Simulation summary

Calculations on the (110) surface of HfO2 [C2/m] (8.9 Å film) with LAK yield a VBM depth below vacuum of 7.49 eV. Calculations on the (10-10) surface of Sc2Zn2O5 [P-3m1] (5.5 Å film) with r2SCAN meta-GGA yield a VBM depth below vacuum of 6.59 eV. With PBEsol+U, we obtain for CaHfV2O8 (100) [I-4m2] (3.5 Å thin film) a VBM depth below vacuum of 6.88 eV. With r2SCAN meta-GGA, we obtain for PbSnO3 (11-20) [R-3] (8.2 Å thin film) a VBM depth below vacuum of 6.48 eV. Calculations on SrMg3SnN4 (010) [Cm] (3.4 Å thin film) with HSE06 hybrid DFT yield a VBM depth below vacuum of 3.98 eV. Experiment gives PbS (Fm-3m) an ionisation energy of 5 eV (photoemission threshold). With revTPSS, we obtain for the (11-20) surface of PbS [P63/mmc] (8.1 Å film) a VBM depth below vacuum of 4.39 eV. Calculations on the (001) surface of CaMnF6 [Fm-3m] (8.1 Å film) with PBEsol+U yield a VBM depth below vacuum of 8.80 eV. With HSE06 hybrid DFT, we obtain for KFeCl4 (001) [P21/c] (14.6 Å thin film) a VBM depth below vacuum of 8.57 eV. With rVV10, we obtain for a 2D sheet of ScOBr [Pmmn] (3-layer stack) a VBM depth below vacuum of 7.29 eV. Calculations on a 2D sheet of Bi2Sb4Se4Te5 [Cm] (layer number N = 1) with PBEsol+D3(BJ) (remark: doubtful) yield a VBM depth below vacuum of 4.93 eV. Calculations on Cu3InSe4 (100) [I-42m] (5.6 Å thin film) with HSE06 hybrid DFT yield a VBM depth below vacuum of 5.35 eV. Calculations on a 2D sheet of Mo5S3Se7 [Cm] (layer number N = 1) with rVV10 (remark: doubtful) yield a VBM depth below vacuum of 5.67 eV. With r2SCAN meta-GGA, we obtain for the (100) surface of LiCaBi [Pnma] (15.4 Å film) a VBM depth below vacuum of 3.48 eV. Calculations on a (100) slab of Rb2NaMnF6 (thickness of about 12 Å, with substitution of the outermost F by Cl) with r2SCAN meta-GGA yield a VBM depth below vacuum of 6.00 eV. With DFT-LDA, we obtain for the (100) surface of LaZnSi [I-4m2] (8.5 Å film) (remark: doubtful: the k-points may have missed a band edge, or a crossing of bands) a VBM depth below vacuum of 3.54 eV. Calculations on a 2D sheet of ScTeI [P3m1] (2-layer stack) with rVV10 (remark: doubtful) yield a VBM depth below vacuum of 4.61 eV.